First-principles data

AgCoSSe (space group Cm)
functional: DFT-LDA
remark: doubtful: it includes the strain energy of another functional's geometry
E<sub>mix</sub> (ref. AgCoS<sub>2</sub> and AgCoSe<sub>2</sub>, both R-3m): -1.799 meV atom⁻¹